Crystal & Symmetry & Case & Functional & Remark & Surface energy [J/m2] \\
\hline
Li$_3$Mn$_4$N$_4$(101) surface & I-42m, no. 121 & - & r²SCAN & perhaps lowered by a distortion & 1.2 \\
MgSiSb$_2$(114) surface & I-42d, no. 122 & - & r²SCAN & - & 0.6 \\
MnCoAl(131) surface & Cmcm, no. 63 & - & r²SCAN & - & 2.0 \\
CsRb$_2$TlAt$_4$(10-11) surface & R-3m, no. 166 & - & r2SCAN+rVV10 & - & 0.3 \\
HfCo$_3$(10-11) surface & R-3m, no. 166 & - & r²SCAN & - & 2.4 \\
FrK$_2$As(11-21) surface & P6$_3$cm, no. 185 & - & r²SCAN & may be polar & 0.2 \\
YBO3 & Pnma & (110) surface & r²SCAN & - & 0.3 \\
Mn$_3$B$_4$(110) surface & Immm, no. 71 & - & r²SCAN & - & 2.3 \\
CdTiN$_2$(100) surface & I4$_1$/amd, no. 141 & - & r²SCAN & - & 0.4 \\
HgReCl$_6$(2-1-14) surface & P-31c, no. 163 & - & r2SCAN+rVV10 & - & 0.2 \\
Cd3In4Se9 & C2 & (100) surface & r2SCAN+rVV10 & - & 0.6 \\
V$_2$Fe$_4$ZnSi(101) surface & P4/mmm, no. 123 & - & r²SCAN & - & 2.5 \\